Task: estimate the DFT (PBE) result for monoclinic HfO2 [P21/c].
Answer: theoretical VBM–CBM gap 4.0 eV
Experiment gives HfO2 (P21/c) a band gap of 5.8 eV (monoclinic).

Q: What does MACE-MPA-0 (machine-learned potential) give for β-lithium sulphate [#14] (uniaxially strained by -2.25% along [010], zero transverse strain)?
A: The energy difference ΔE with respect to the unstrained lattice is 1.512 meV per atom and the applied uniaxial stress (σ > 0 for tension) is -1.732 GPa.

Task: estimate the DFT (r2SCAN) result for BaMgTe2O7 [#40] (uniaxial [100] strain of -3%).
Answer: conduction-band effective mass 1.00 m₀

Task: estimate the MEAM (force field) result for MnFe2 [#164] ((0001) plane strained biaxially by +0.75%).
Answer: energy difference ΔE with respect to the unstrained lattice 1.215 meV per atom and avg. in-plane stress (+ = tension) 2.157 GPa

Task: estimate the PBE+D3(BJ) result for Al2B4N3P3 [#8].
Answer: ΔHf -0.3 eV per atom

Q: What does DFT (PBEsol) give for B1 magnesium sulphide?
A: The isotropic shear modulus μ (Hill approximation) is 55.29 GPa, the Hill Young's modulus EH is 134.5 GPa, the stiffness matrix element C11 is 154.9 GPa, the stiffness matrix element C12 is 41.02 GPa and the stiffness matrix element C44 is 54.22 GPa.

Q: What does revTPSS give for LuSbN2F2 [#115]?
A: The theoretical VBM–CBM gap is 0.5 eV.

Task: estimate the GFN1-xTB (tight binding) result for SnSi [Pmma] (Pmm2 order with 50% unlike pairs).
Answer: energy relative to the ordered Pmma structure 0.000 meV per atom

Task: estimate the DFT (r2SCAN) result for MoSiC2 [#156] (under biaxial strain of +3% in the (10-10) plane, other dimensions fixed) (remark: without LO-TO splitting).
Answer: maximum zone-center phonon frequency (no LO-TO splitting) 738 1/cm

Q: What does WC give for ErSi2 [P6/mmm] (+2% uniaxial strain along [0001])?
A: The theoretical VBM–CBM gap is 0.0 eV.

Task: estimate the GFN1-xTB (tight binding) result for Mo3ReS8 [#25] (uniaxially strained by +3% along [100], zero transverse strain) (remark: doubtful: it relaxed to a cell whose proportions differ from the given one's by over 8%).
Answer: density of electronic states g(E) within roughly 0.4 eV on either side of the Fermi level 0.226 states/eV per atom, energy difference ΔE with respect to the unstrained lattice 6.551 meV per atom and applied uniaxial stress (σ > 0 for tension) 3.800 GPa

Task: estimate the DFT (r2SCAN) result for NaAgSe [#129] ((001) plane strained biaxially by +1.5%).
Answer: atomic volume 22 Å^3/atom

Q: What does DFT (r2SCAN) give for orthorhombic dicalcium silicide?
A: The atomic volume is 28 Å^3/atom.

Q: What does PBE+D3(BJ) give for LiH2N [#138]?
A: The structural energy difference relative to the I-4 form is 23.04 meV per atom.

Q: What does PET-OMat-S (machine-learned potential) give for rock-salt HfC [Fm-3m] (remark: without LO-TO splitting)?
A: The maximum zone-center phonon frequency (no LO-TO splitting) is 365 1/cm.

Q: What does DFT (r2SCAN) give for TiMoCo6 [#123] (remark: doubtful: it includes the strain energy of another functional's geometry)?
A: The ΔHf is 0.0 eV per atom.

Task: estimate the DFT (PBEsol) result for Ta2NbN3 [#189] (+3% [1-100]/[11-20] shear strain).
Answer: density of electronic states g(E) within roughly 0.2 eV on either side of the Fermi level 0.128 states/eV per atom, energy difference ΔE with respect to the unstrained lattice 5.002 meV per atom and τ 4.770 GPa

Task: estimate the MS2 result for face-centered cubic metallic rhodium.
Answer: density of electronic states g(E) within roughly 0.2 eV on either side of the Fermi level 1.137 states/eV per atom and average vF 6.564 10⁵ m/s

Task: estimate the DFT (r2SCAN) result for ZrCo6Ge3Si3 [#187] (at p = 3 GPa).
Answer: volume change -1.451 %

Q: What does HSE06+D3(BJ) give for HgZnSSe [#156]?
A: The theoretical VBM–CBM gap is 0.8 eV.

Q: What does DFT (PBE) give for Na2LiAg2F5 [Imm2] (at 3 GPa)?
A: The unit-cell parameter a is 3.149 Å, the lattice constant b is 4.751 Å, the unit-cell edge length c is 17.07 Å, the theoretical density is 4.729 g cm⁻³, the mean nearest-neighbor separation is 2.242 Å and the d_min(F–first shell) is 2.004 Å.

Task: estimate the DFT (PBEsol) result for B2 MgAg (at p = 8 GPa).
Answer: unit-cell parameter a 3.187 Å, theoretical density 6.782 g cm⁻³, mean nearest-neighbor separation 2.760 Å, d_min(Ag–first shell) 2.760 Å, longest Ag bond length in the first coordination shell 2.760 Å and volume change -8.541 %
In experiments on MgAg (beta', Pm-3m) at ambient pressure, the density is 6.07 g/cm³ (single crystal, 200 K). In experiments on MgAg (B2, Pm-3m) at ambient pressure, a = 3.32 Å.

Task: estimate the DFT (r2SCAN) result for SnWO5 [#26] (uniaxial [001] strain of -2%).
Answer: lowest optical-branch frequency at the BZ center (negative for an imaginary mode) 37.86 1/cm, mean clamped-ion dielectric constant 3.626 and n_avg (long-wavelength limit, mean over directions) 1.904

Q: What does PET-OMAD-S (machine-learned potential) give for MgCdZn2O4 [P3m1] (-1.5% biaxial strain in the (0001) plane)?
A: The energy difference ΔE with respect to the unstrained lattice is 3.163 meV per atom and the avg. in-plane stress (+ = tension) is -2.701 GPa.

Task: estimate the mBJ result for CuMn2BiSe4 [#8].
Answer: magnetization M 0.0 μB/atom

Q: What does hybrid DFT (HSE06) give for a two-dimensional (2D) nanosheet of InS (indium monosulfide) (both in-plane lattice constants changed by +1.6%)?
A: The IP is 6.8 eV.

Q: What does PET-MAD-S 1.6+D3(BJ) (machine-learned potential) give for In3Al4P5As2 [#8] (+2.4% [001]/[010] shear strain)?
A: The energy difference ΔE with respect to the unstrained lattice is 2.025 meV per atom and the τ is 1.156 GPa.

Task: estimate the DFT (LDA) result for PdNi [#187] ((10-10) plane strained biaxially by +1.5%).
Answer: density of electronic states g(E) within roughly 0.2 eV on either side of the Fermi level 2.000 states/eV per atom, average vF 2.156 10⁵ m/s, near-EF spin polarization -78.29 % and largest atomic spin magnetic moment 0.791 μ_B

Task: estimate the DFT (PBEsol) result for Bi2FeAlO6 [#146] ((0001) plane strained biaxially by +2%) (remark: not the ground state; doubtful: two programs disagree under PBEsol).
Answer: conduction-band effective mass 4.66 m₀

Task: estimate the DFT (PBE) result for ScInGaN3 [#156] (uniaxial [1-100] strain of +2.25%).
Answer: lowest optical-branch frequency at the BZ center (negative for an imaginary mode) 87.22 1/cm

Task: estimate the PET-OMat-S (machine-learned potential) result for TaVMoO8 [#1] (P1 configuration, 80% heteroatomic pairs).
Answer: energy relative to the ordered Cm structure 3.043 meV per atom

Task: estimate the DFT (LDA) result for CdRuPSb [#160].
Answer: density of electronic states g(E) within roughly 0.2 eV on either side of the Fermi level 0.540 states/eV per atom and average vF 6.186 10⁵ m/s